| Crystal | Space group | Method | Result |
|---|---|---|---|
| trigonal MgScSe2 | No. 164 | DFT (r2SCAN) | C11 131 GPa; C12 42.8 GPa; C13 51.6 GPa; C33 129 GPa; C44 53.9 GPa; C14 11.4 GPa |
| monoclinic Mg3Pt2Si4 | No. 12 | DFT (r2SCAN) | C46 -19.2 GPa |
| NdZn5 | P6/mmm | DFT (r2SCAN) | C11 129 GPa; C12 70.4 GPa; C13 54.2 GPa; C33 172 GPa; C44 65.4 GPa |
| simple cubic Po | - | r2SCAN+rVV10 | C11 97.2 GPa; C12 30.5 GPa; C44 2.1 GPa |
| triclinic ThP4O12 | No. 2 | DFT (r2SCAN) | C24 -4.9 GPa; C25 -0.8 GPa; C26 0.4 GPa; C34 0.1 GPa; C35 -4.9 GPa; C36 0.7 GPa |
| orthorhombic CrNiRhIr | No. 25 | DFT (r2SCAN) | C44 172 GPa; C55 97.3 GPa; C66 168 GPa |
| orthorhombic NbIrSi | No. 62 | DFT (r2SCAN) | C11 408 GPa; C12 196 GPa; C13 162 GPa; C22 382 GPa; C23 192 GPa; C33 478 GPa |
| monoclinic Yb(SeO3)F | No. 14 | DFT (r2SCAN) | C46 -3.5 GPa |